DFT results

Within r²SCAN, TiAlNb$_{2}$C$_{4}$ (C2/m) is found to have a lattice constant a of 10.25 Å, a lattice constant b of 3.108 Å, a lattice constant c of 5.397 Å, a density of 6.053 g/cm³, a mean distance to the nearest neighbour of 2.181 Å and a β of the conventional cell of 99.81 °.
Within r2SCAN+SOC, LiZrSe$_{2}$ (P$\bar{3}$m1) (remark: doubtful: it includes the strain energy of another functional's geometry) is found to have a formation energy of -1.6 eV per atom.
The point defect Pd$_{Pt}$ in SrPt$_{2}$GaAl (I$\bar{4}$m2) (on 1 of 10 sublattice sites) was studied in PET-OMat-S (machine-learned potential), where its substitution energy equals 0.5 eV.
The (101) facet of LaAgF$_{4}$ (P4/mmm) (slab thickness = 13.2 Å) was studied in r2SCAN+D3(BJ), where its surface energy equals 0.5 J/m².